r2SCAN meta-GGA predicts that Al substituting for Ti in amorphous Ti42Si8N50 (site-averaged) (remark: not checked against measurements; a learned potential made the glass; only 2 sites gave a value; sites were chosen for an easy hop of the host's atom) has a binding energy to a neighboring Ti vacancy (positive = attractive) of 0.15 eV and a ΔQ relative to Ti self-diffusion (ΔEm − Eb, vacancy mechanism, Eb > 0 for attraction) of -0.61 eV.
r2SCAN meta-GGA gives Be substituting for Ti in amorphous Ru50Ti50 (site-averaged) (remark: not checked against measurements; a learned potential made the glass; only 1 site gave a value; sites were chosen for an easy hop of the host's atom) a binding energy to a neighboring Ti vacancy (positive = attractive) of 0.24 eV and a barrier to jump into a neighbouring Ti vacancy of 0.96 eV.
RPBE on r2SCAN geometries predicts that P substituting for Ti in amorphous TiB2 (site-averaged) (remark: not checked against measurements; a learned potential made the glass; some hops differ from the host atom's; only 2 sites gave a value; sites were chosen for an easy hop of the host's atom) has a binding energy to a neighboring Ti vacancy (positive = attractive) of 0.18 eV.
r2SCAN meta-GGA gives Pd substituting for Ti in amorphous Ti47N33O20 (site-averaged) (remark: not checked against measurements; a learned potential made the glass; only 2 sites gave a value; sites were chosen for an easy hop of the host's atom) a binding energy to a neighboring Ti vacancy (positive = attractive) of -0.47 eV and a ΔQ relative to Ti self-diffusion (ΔEm − Eb, vacancy mechanism, Eb > 0 for attraction) of -0.18 eV.